Computed values

With r2SCAN meta-GGA, we obtain for ZrNb<sub>3</sub>Al<sub>2</sub>C<sub>2</sub> (No. 8) a bulk modulus B of 171 GPa.

With r2SCAN meta-GGA, we obtain for Mg<sub>2</sub>Au<sub>3</sub> (No. 139) a bulk modulus B of 102 GPa.

With r2SCAN meta-GGA, we obtain for Ti<sub>3</sub>Nb<sub>13</sub> (No. 221) a bulk modulus B of 149 GPa.

Calculations on Nb<sub>2</sub>PdSn (No. 71) with r2SCAN meta-GGA yield a bulk modulus B of 174 GPa.

Calculations on NaPdH<sub>2</sub> (No. 123) with r2SCAN meta-GGA yield a bulk modulus B of 58 GPa.

With r2SCAN meta-GGA, we obtain for Ta4BeGe (P4/mcc) a bulk modulus B of 209 GPa.

Calculations on KZnSb (No. 194) with r2SCAN meta-GGA yield a bulk modulus B of 29 GPa.

With r2SCAN meta-GGA, we obtain for La3OsO7 (Cmcm) a bulk modulus B of 128 GPa.

With r2SCAN meta-GGA, we obtain for K<sub>2</sub>Hf<sub>3</sub>Se<sub>6</sub> (No. 12) a bulk modulus B of 41 GPa.

With r2SCAN meta-GGA, we obtain for Zn<sub>18</sub>W<sub>17</sub>MoN<sub>36</sub> (No. 187) a bulk modulus B of 289 GPa.

Calculations on Sc<sub>17</sub>CrIr<sub>6</sub>O<sub>36</sub> (No. 1) with r2SCAN meta-GGA yield a bulk modulus B of 197 GPa.

Calculations on scheelite-type sodium rhenate(VII) with r2SCAN meta-GGA yield a bulk modulus B of 32 GPa.

With r2SCAN+rVV10, we obtain for PbFCl-type lanthanum sulfofluoride a bulk modulus B of 102 GPa.

With r2SCAN+rVV10, we obtain for NaCd<sub>2</sub>In<sub>6</sub> (No. 136) a bulk modulus B of 42 GPa.

Calculations on YZrBi (No. 139) with DFT (PBEsol) yield a bulk modulus B of 80 GPa.

Calculations on Zr<sub>30</sub>Sn<sub>18</sub>Si<sub>5</sub>Sb (No. 166) with r2SCAN meta-GGA yield a bulk modulus B of 116 GPa.

Calculations on La2ScSi2 (P4/mbm) with r2SCAN+rVV10 yield a bulk modulus B of 72 GPa.

Calculations on ordered CsSe<sub>0.5</sub>S<sub>0.5</sub> (No. 44) with r2SCAN meta-GGA yield a bulk modulus B of 12 GPa.

With r2SCAN+rVV10, we obtain for Ba<sub>2</sub>CaMgAl<sub>2</sub>F<sub>14</sub> (No. 15) a bulk modulus B of 77 GPa.

With r2SCAN+rVV10, we obtain for Dy<sub>2</sub>SbSe (No. 166) a bulk modulus B of 77 GPa.

Calculations on CaLaN<sub>4</sub> (No. 123) with r2SCAN+rVV10 yield a bulk modulus B of 112 GPa.

Calculations on CrMnB<sub>3</sub> (No. 63) with r2SCAN meta-GGA yield a bulk modulus B of 188 GPa.

With r2SCAN meta-GGA, we obtain for Ba2Ag5Al5 (Cmmm) a bulk modulus B of 67 GPa.

Calculations on CuZn3InS5 (Cm) with r2SCAN meta-GGA yield a bulk modulus B of 75 GPa.

Calculations on Ca<sub>2</sub>SnBr<sub>6</sub> (No. 166) with r2SCAN+rVV10 yield a bulk modulus B of 16 GPa.

Calculations on PrBeN (No. 63) with r2SCAN meta-GGA yield a bulk modulus B of 109 GPa.

With DFT (PBEsol), we obtain for NaCdBi (No. 62) a bulk modulus B of 30 GPa.

With r2SCAN+U, we obtain for BaSr3Ca4Co4(PO4)8 (P1) a bulk modulus B of 82 GPa.

Calculations on Sc<sub>5</sub>GeTe<sub>4</sub> (No. 87) with r2SCAN+rVV10 yield a bulk modulus B of 69 GPa.

With r2SCAN+rVV10, we obtain for Zr<sub>2</sub>TiN<sub>2</sub> (No. 12) a bulk modulus B of 207 GPa.

Calculations on Zr6ON5 (C2/m) with r2SCAN meta-GGA yield a bulk modulus B of 248 GPa.

Calculations on CaGeO3 wollastonite (P-1) with r2SCAN meta-GGA yield a bulk modulus B of 88 GPa. When CaGeO3 (P-1) is measured, the bulk modulus is 82 GPa (wollastonite).